| formula | symmetry | case | theory | remark | result |
|---|---|---|---|---|---|
| NbN | Fm3̄m | hydrostatic tensile loading | DFT-PBEsol | not checked against measurements; in r2SCAN the structure is unstable, or nearly so, even before it's strained; earlier instabilities weren't tested | first-peak true stress of the perfect crystal under hydrostatic tensile loading 54.3 GPa; average engineering linear strain at the stress maximum 16 % |
| the reaction W((CH3)3CN)2(N(CH3)2)2(g) + 6 H2O2(g) → W(s) + 12 CO(g) + 21 H2(g) + 2 N2(g) | - | - | ωB97M-V with measured sublimation enthalpies | this method missed its lab check | reaction enthalpy at 298 K -2.78 eV |
| bixbyite In₂O₃ | - | v_In-Zn_In pair, at In sites with 6 O neighbors (average 2.18 Å) and 6 O neighbors (average 2.19 Å), spin moment 2 μB in the 0 charge state and 1 μB in the -1 charge state | HISS | a lower electronic state was found; the host also self-traps holes; such values missed their lab check | classical (Franck-Condon) emission energy for radiative hole capture at charge -1 0.34 eV |
| MoP | P-6m2 | free-standing 1.13 nm thick (11-20) film, 7 atomic layers, with 5.6 N atoms/nm² adsorbed in an ordered layer on the top face, 300 K, current along [1-100] | RPBE on rescaled r2SCAN geometries | not checked against measurements; functionals differ widely on its moments; for the clean film: very sensitive to the Fermi level | ballistic conductance normalised by that of the bare film for the same transport direction 1.31 |
| HfZrO₄ | Pc | Sb_Hf, M_tot = 1 μ_B at q = 0, M_tot = 0 μ_B at q = -1 | DFT-r2SCAN | one charge is never the lowest (negative U); the host also self-traps holes; such barriers missed their lab check, and real ones can be far lower | classical hole trapping barrier from configuration-coordinate potential energy curves, defect charge -1 before capture 0.45 eV; Marcus barrier for hole capture in charge state -1 0.33 eV |
| gas-phase ion-pair formation e⁻ + SiCl(NMe2)2 → SiCl(NMe2)⁻ + NMe2⁺ (rearranged) + e⁻ | - | - | ωB97M-V//ωB97X-D3(BJ) | not checked against measurements | thermochemical threshold at 0 K 7.41 eV |
| pristine (1̄11) facet of m-HfO₂ | - | surface O atom (bonded to 2 Hf, and to W of the adsorbate; 0.2 Å above the adsorbate-free surface's top heavy atom) beside the adsorbed product of the step WF6 → WF5* + F*, areal coverage of 0.76 per square nanometer | r2SCAN+rVV10 | the product may have lower forms | minimum O–Hf bond length 2.23 Å; maximum O–Hf bond length 2.33 Å; O–W bond length to the adsorbate 1.88 Å |
| an O vacancy with added N near the interface of monoclinic HfO2(001) on amorphous SiO2 | - | 2.5 Å into the monoclinic HfO2 from interface 1 | HISS | one site in one model; a metastable level in HSE06; the same calculation in HSE06 missed its lab check | CTL (+2/+1) relative to the m-HfO₂ VBM 2.48 eV; CTL (+1/0) relative to the m-HfO₂ VBM 2.32 eV; CTL (0/-1) relative to the m-HfO₂ VBM 2.02 eV |
| diffusion of the substitutional S–V_Al complex along the [11̄0]-axis Σ3 (111) symmetric tilt grain boundary of RuAl (CsCl type) | - | - | DFT-r2SCAN | not checked against measurements; the defect's lowest form includes an antisite, and might come apart; not relaxed in its magnetic state | point-defect segregation energy from bulk RuAl (negative if exothermic) -1.51 eV |
| a single Al adatom on Al(111) with Ga in a quarter of its top layer | - | - | RPBE | not checked against measurements; the added element's arrangement is assumed | adatom migration barrier for hopping in the most favourable direction 0.115 eV; energy barrier for the exchange mechanism with a surface atom 0.307 eV |
| bare tetragonal SrTiO3(001), TiO2-ended | - | ordered monolayer of the sulfonic acid C18H38O3S (R-SO3H → RSO3* + H*, R = octadecyl, H* on a surface anion), 3.3 × 10¹⁴ molecules/cm², 1 per cell | BEEF-vdW on rev-vdW-DF2 geometries | this kind of calculation missed its lab check; such changes were mostly too negative | coating-induced vacuum level shift without band bending -1.07 eV |
| Ta₂AlC | P6₃/mmc | Bᵢ, energetically preferred kick-out site, B on the C site with the C atom pushed off-lattice, B coordinated by 6 Ta | DFT-r2SCAN | - | net Bader charge of boron -1.62 e; Bader atomic volume of boron 11.0 Å3 |
| diamond cubic Si | Fd-3m | B on Si's site next to Se on Si's site, charge 0, spin 1/2, about Cs symmetry, nucleus: Si with 3 Si at 2.34 to 2.35 Å and 1 Se at 2.51 Å, 4.02 Å from the atom with the most spin | PBEsol on HSE06 geometries | probably depends on the cell's size; the isotropic part lacks core polarization | isotropic hyperfine constant a(²⁹Si) -13.5 MHz; ²⁹Si anisotropic HFCC A_aniso (A∥ = A_iso + 2A_aniso) -8.39 MHz |
| N diffusion along the coincidence interface of Cu(111) with Ti(0001) | - | matched at 4:3 surface cells, rotated by 30°, Ti strained by -0.6% and -0.6% | DFT-r2SCAN | this method missed its lab check; an idealized interface; metastable, as the host can rebuild around the defect | energy of substitutional N relative to the lowest-energy N configuration there 0.79 eV |
| amorphous Ga-Zn mixed oxide with a molar Ga-to-Zn ratio of 5:1 | - | O atom (neighbours Ga at 1.83 Å (which has 4 O), Ga at 1.87 Å (5 O), Ga at 1.88 Å (4 O)), sample 4, generated by quenching, no defect introduced, smeared by 1 eV, energy axis anchored to the peak position measured for ZnO | LAK with a full core hole on r2SCAN geometries | such values missed their lab check; a learned potential made the glass | photon energy at which the O K-edge absorption cross section first reaches 0.25 Mb 533.36 eV; centroid energy of the O K-edge absorption spectrum between 528 and 548 eV 538.87 eV; photon energy of the 1st of 2 absorption maxima at the oxygen K edge 536.1 eV; hν at the 2nd of 2 O K-edge absorption maxima 538.4 eV |
| rutile GeO2 | P42/mnm | Zn on Ge's site, net spin 3 μB at charge +1 and 2 μB at charge 0 | DD-r2SCAN | such values missed their lab check | vertical transition energy for radiative electron capture, initial charge state +1 3.73 eV; vertical valence-band-to-defect transition energy, initial charge +1 1.27 eV |
| amorphous In-Ga mixed oxide with a molar In-to-Ga ratio of 1:2 | - | O atom (bonded to 2 In and 2 Ga; to 1 In and 2 Ga without the defect; 3.33 Å from the defect) at an O vacancy holding two H (charge +2; as one H on metal and a hydroxyl; the missing O was bonded to 2 In and 1 Ga; nearest metals Ga at 1.9 Å, In at 2.3 Å, In at 2.4 Å, In at 3.4 Å and Ga at 3.5 Å) | DFT-r2SCAN | such values missed their lab check; a learned potential made the glass; includes a lasting rearrangement of the glass | electric quadrupole coupling constant C_Q of the O-17 nucleus 4.22 MHz; asymmetry parameter of the nuclear quadrupole interaction 0.30 |
| anatase TiO₂ | I4₁/amd | interstitial Ni diffusion, path: the lowest for long-range travel, charge +2 | DFT-HSE06 | a rival form or path lies close; the supercell may bias an open shell's anisotropy; not checked against measurements | lowest eigenvalue of the saddle-point elastic dipole tensor relative to the orientation-averaged ground state (positive for lattice expansion) -6.2 eV; intermediate principal value of the saddle-point elastic dipole tensor relative to the orientation-averaged ground state (positive = expansive) 2.7 eV; ΔP_max, largest principal elastic dipole of the transition state after subtracting the orientation-averaged ground-state dipole (positive for dilatation of the crystal) 5.8 eV |
| hcp-Ru STGB (112̄1)[11̄00] with Cr solute | - | solute on the Ru site 3.2 Å away from the interface plane, boundary area of 0.84 nm² per solute atom | DFT-r2SCAN | this method missed its lab check | energy change on moving the solute from a substitutional site in bulk Ru to the segregation site -0.06 eV |
| gas-phase dissociative ionization e⁻ + NiF(iPr-amd) → Ni(iPr-amd) + F⁺ + 2 e⁻ | - | iPr-amd: N,N'-diisopropylacetamidinato | B2GP-PLYP-D3(BJ)//ωB97X-D3(BJ) | not checked against measurements | thermochemical threshold at 0 K 21.94 eV |
| amorphous SiO2 with 4.1 OH per nm² | - | C atom (in a molecule with no bond to the surface; bonded to 3 H and Si; one of 3 alike) of intact adsorbed SiMe3(NMe2), coverage 0.69 per nm² | PBEsol ΔSCF on r2SCAN+rVV10 geometries | not checked against measurements; one small patch, and a learned potential made the glass; the surface is metastable, as it has a lower form | XPS chemical shift of C 1s with respect to C bonded to 3 H and one Si in gaseous (dimethylamino)trimethylsilane -0.30 eV |
| pristine Ir(111) | - | band of the antisymmetric N-C stretch of CH3 bonded to N (mixed with the rock of CH3 bonded to N; the lower in wavenumber of 2 such; one mode per cell) at the reacting site before the step SiMe3* → SiMe2* + Me* (earlier: SiMe3(NMe2) dissociates at its bond to NMe2), 1.0 nm² surface cell | DFT-PBEsol | such values missed their lab check in r2SCAN+rVV10 | ω_harm 986 cm⁻¹ |
| bare Rh(111) | - | reaction CCTBA → CO* + C11H10Co2O5* (dissociative adsorption), 0.99 nm² cell | r2SCAN+rVV10 | r2SCAN+rVV10's magnetism here may be an artefact | d(Co–C) at the TS (bond cleaved) 2.24 Å; lower bound on ν‡ (imaginary mode, absolute value) 134 cm⁻¹ |
| the reaction MoCl5* → MoCl4* + Cl* on Si-terminated Mo3Si(110) precovered with 8.9 Si per nm² | - | 1.35 nm² cell | rev-vdW-DF2 | this method missed its lab check on clean surfaces' barriers; further bonds break past the saddle | reverse activation energy relative to the separately adsorbed products 0.87 eV; ETS − E(gas-phase reactant) -2.46 eV; change in transition-state energy from the clean surface, with both energies relative to the gas 1.07 eV |
| zinc blende ZnS | F4̄3m | Pb_Zn, M_tot = 0 μ_B at q = +2, M_tot = 1 μ_B at q = +1 | HISS | such values missed their lab check | luminescence band width at 0 K for capture of an electron by the defect with charge +2 0.38 eV |
| amorphous In-Ga mixed oxide with a molar In-to-Ga ratio of 2:1 | - | O atom (bonded to 3 In and 1 Ga; 2.29 Å from the defect) at an O vacancy with one H 2.8 Å away (charge -1; as H on metal; the missing O was bonded to 2 In and 2 Ga; the metals nearest to the vacant site are In at 1.8 Å, Ga at 1.9 Å, In at 2.2 Å, Ga at 2.5 Å and Ga at 3.6 Å) | HSE06 on r2SCAN geometries | such values missed their lab check; a learned potential made the glass; metals trap two of the electrons, and in HSE06 such forms are almost never as stable as charge +1; includes a lasting rearrangement of the glass; the sign means little, as η is near 1 | electric quadrupole coupling constant C_Q of the O-17 nucleus 4.00 MHz |
| LaAlO₃ in the amorphous state | - | one Ne atom, at one cell's bottleneck, in a ring of 1 Al, 3 La and 4 O atoms, centred 1.43 Å from the nearest atom of the undisturbed glass, closest contact Ne to O 2.36 Å | transition-state theory on r2SCAN+rVV10 | not checked against measurements; a learned potential made the glass; bonds of the glass change; the top is approximate, as no saddle converged; uncertain by an order of magnitude or more; a real film may be far more permeable | log₁₀ gas permeability in mol·m/(m²·s·Pa), that cell, dilute limit, 25 °C -49.7; log₁₀ gas permeability in mol·m/(m²·s·Pa), that cell, dilute limit, 200 °C -36.4; log₁₀ gas permeability in mol·m/(m²·s·Pa), that cell, dilute limit, 400 °C -29.6 |
| Pca2₁ HfO₂ with 6.25% Nd on cation sites, compensated by vacancies on 1.56% of O sites | - | (001) film with εxx = εyy = -2% in the film plane, one Hf₃₀Nd₂O₆₃ SQS supercell, all polar units switched together via the tetragonal phase | r2SCAN+rVV10 | the tetragonal structure is distorted | mean anion displacement relative to the cations 0.554 Å; path-averaged dynamical charge of the anion -2.02 e |
| amorphous Ga-Zn oxide (Ga:Zn = 1:2) | - | O atom (bonded to 2 Ga and 2 Zn; to 1 Ga and 2 Zn without the defect; 2.67 Å from the defect) at interstitial H (charge -1; as a hydroxyl; nearest metals Zn at 2.3 Å, Zn at 2.4 Å, Zn at 2.6 Å, Zn at 2.7 Å and Ga at 3.0 Å) | DFT-r2SCAN | such values missed their lab check; a learned potential made the glass; metals trap two of the electrons, and in HSE06 such forms are almost never as stable as charge +1; includes a lasting rearrangement of the glass | electric quadrupole coupling constant C_Q of the O-17 nucleus 1.90 MHz; asymmetry parameter of the nuclear quadrupole interaction 0.67 |
| pristine (1̄11) facet of m-ZrO₂ | - | N atom (bonded to 2 H and N, and to Zr of the surface) of intact adsorbed N2H4, areal coverage of 0.75 per square nanometer | PBEsol ΔSCF on r2SCAN+rVV10 geometries | its lab check passed, but had no case like this | N 1s core ionization energy (relative to the vacuum level of the surface with no adsorbate, calibrated using one experimental peak) 406.80 eV |
| a-InGaZnO₄ terminated by OH at an areal density of 6.9 nm⁻² | - | band of the antisymmetric W-F stretch of F bonded to W (one mode per cell) at the reacting site after the step O-H* + WF6 → O-WF5* + HF, 1.2 nm² surface cell | r2SCAN+rVV10 | not checked against measurements; one small patch, and a learned potential made the glass; the product may have lower forms | surface-normal component of the infrared intensity per cell 5.6 km/mol |
| cubic CaF₂ | - | Na_Ca, M_tot = 2 μ_B at q = +1, M_tot = 1 μ_B at q = 0 | DD-r2SCAN | one vibration describes it poorly; such values missed their lab check | Huang-Rhys parameter for charge state +1, from the relaxed geometry of charge state 0 53; accepting-mode phonon energy ħΩ for charge state +1, along the +1/0 configuration coordinate 46 meV; Huang-Rhys parameter for charge state 0, from the relaxed geometry of charge state +1 100; accepting-mode phonon energy ħΩ for charge state 0, along the +1/0 configuration coordinate 34 meV; luminescence band width at 0 K for capture of an electron by the defect with charge +1 1.02 eV |